Simulation summary

Within r2SCAN, tetragonal (P42/nmc) HfO2 with Gd on 6.25% of the cation sites and compensating vacancies on 1.56% of the O sites (clamped to the polar phase's (001) plane at 0% biaxial strain, in its own lowest orientation, one quasi-random Hf30Gd2O63 cell) (remark: not checked against measurements; the tetragonal cell is distorted, and is tetragonal only on average) is found to have an intermediate pseudocubic lattice constant of 5.112 Å.